Computed values

r2SCAN+rVV10 predicts that the reaction Hf(MeCp)2Me(OMe) → Hf(MeCp)2(OMe)* + Me* (Hf(MeCp)2Me(OMe) = methoxo(methyl)bis(methylcyclopentadienyl)hafnium) at a full inhibitor layer of butanal (bound by butanal → C4H7O* + ½ H2; 4.0 per nm²) on bare W(110) slab (1.48 nm² surface unit cell) (remark: an unconfirmed saddle) has an atoms-in-molecules (AIM) charge of the reacting W atom at the transition state of 0.41 e, an atoms-in-molecules (AIM) charge of the reacting Hf atom at the transition state of 2.25 e and an atoms-in-molecules (AIM) charge of the reacting C atom at the transition state of -0.46 e.
HSE06 ΔSCF on r2SCAN+rVV10 geometries predicts that a surface O atom (bonded to 3 Hf, and to Hf of the adsorbate; 3.6 Å below the adsorbate-free surface's top heavy atom; one of 2 alike) beside intact adsorbed Hf(OMe)4 on amorphous HfO2 surface at a coverage of 6.7 OH per nm² (0.84 nm⁻² coverage) (remark: its lab check passed, but had no case like this; one small patch, and a learned potential made the glass) has an O 1s BE (vs. E_vac of the adsorbate-free surface, one-point calibration to experiment) of 534.77 eV and an O 1s BE shift from the substrate signal of 0.42 eV.
r2SCAN+rVV10//rev-vdW-DF2 predicts that CN adsorbed on Si-terminated tetragonal MoSi2(112) (1.24 nm² surface supercell) (remark: not checked against measurements; the surface itself rearranges) has a ΔE_f per adsorbate at θ = 8.1 nm⁻² (ref. CH4(g), NH3(g), H2(g)) of 3.03 eV and a ΔE_f per adsorbate at θ = 9.7 nm⁻² (ref. CH4(g), NH3(g), H2(g)) of 3.08 eV.
PBE0-D3(BJ) predicts that the gas-phase reaction Si(nBu)(NMe2)3 → SiH(NMe2)3 + C4H8 (C4H8: 1-butene) has an imaginary frequency of the transition state (absolute value) of 411 cm⁻¹, an interatomic distance between carbon and hydrogen in the transition state, for the bond that breaks of 1.878 Å, an interatomic distance between silicon and carbon in the transition state, for the bond that breaks of 2.269 Å and a r‡(Si···H), forming of 1.572 Å.
PBEsol on HSE06 geometries gives F on O's site in monoclinic ZrO2 (P21/c) (charge 0, spin 1/2, on the O site with 3 Zr at a mean 2.09 Å, about C1 symmetry, nucleus: Zr with 7 O at 2.08 to 2.27 Å, 3.25 Å from the atom with the most spin) (remark: hardly checked against measurements for such a metal; much of the isotropic part may be the PAW potential's error; the isotropic part is numerically unsure by about 3 MHz; the orbital term is left out, and may be large; the isotropic part lacks core polarization) an isotropic component of the ⁹¹Zr hyperfine tensor of 20.9 MHz.
r2SCAN-D4//PBE0-D3(BJ) predicts that the gas-phase reaction Ti(iPr)(OMe)3 → TiH(OMe)3 + propene (remark: not checked against measurements) has a heat of reaction at 298 K (ΔH, negative if exothermic) of 119.4 kJ/mol.
RPBE//rev-vdW-DF2 gives the reaction Al(N(CH3)2)2(Me-amd)* → Al(N(CH3)2)2* + Me-amd* on Al-terminated RuAl(100) (Me-amd: N,N'-dimethylacetamidinate) (remark: this method puts whole depositions too far uphill) a reaction energy for separately adsorbed reactants and products of -0.64 eV.
HSE06 gives interstitial Co in diamond-cubic Ge (Fd-3m) (in its lowest form at each charge) a formation energy relative to the unstrained crystal at -1.5% hydrostatic volume strain, charge +1, Fermi energy at the valence band edge of 56 meV, a formation energy relative to the unstrained crystal at +1.5% hydrostatic volume strain, charge +1, Fermi energy at the valence band edge of -52 meV, an E_form(ε_biax = -2%) − E_form(ε_biax = 0), (001) plane, q = +1, E_F = E_V of 197 meV, an E_form(ε_biax = +2%) − E_form(ε_biax = 0), (001) plane, q = +1, E_F = E_V of 86 meV, a change in defect formation energy at -1% strain under uniaxial stress along [110], charge state +1, Fermi level at the VBM of 91 meV and a change in defect formation energy at +1% strain under uniaxial stress along [110], charge state +1, Fermi level at the VBM of 21 meV.